When the (110) face of AsCa4OSb (#107) (outermost layer a half layer of Ca, subsurface Ca2SbAsO, from the bulk band edges) is calculated with r2SCAN, the electron affinity is 1.1 eV. When the (0001) face of Bi2GaNiO6 (#146) (outermost layer Ga, subsurface 3 O, from the bulk band edges) is calculated with r2SCAN, the electron affinity is 4.8 eV. When the (011) face of NaP2S6Tb (#2) (outermost layer S, subsurface Na, from the bulk band edges) is calculated with HSE06 (remark: 4f levels left out), the electron affinity is 2.9 eV. We ran PBE0 on the (Sc_Zr–F_i) defect complex in monoclinic O2Zr (#14) (remark: Sc_Zr–F_i can rearrange into a lower defect) and found that its metastable (-1/-2) CTL above the VBM is 1.85 eV. We ran r2SCAN on the (0001) surface of Sc3ZrSn2C2 (P3m1) (ending in Sn over Zr and, on the other side, ending in Sc over C, Sc, Sn and Sc) and found that its γ_avg is 1.74 J/m^2 and its half the trace of the mean surface stress tensor (tensile positive) is 1.0 N/m. We ran HSE06 on W on Hf's site next to a vacancy of O in HfZrO4 (Pc) (an ordered alloy) (remark: some electrons of W_Hf–v_O(-3) may be the host's own; some electrons of W_Hf–v_O(-4) may be the host's own) and found that its (-3/-4) CTL above the VBM is 5.15 eV and its (-3/-4) CTL below the CBM is 0.43 eV. We ran r2SCAN+rVV10 with HSE06 band edges on N on Se's site in Cu2Al2Te3Se (C2) and found that its (0/-1) CTL above the VBM is 0.06 eV and its (0/-1) CTL below the CBM is 1.99 eV. When the (100) surface of Bi2S3 (C2/m) (ending in S over S and Bi, from the bulk band edges) is calculated with HSE06, the electron affinity is 5.0 eV.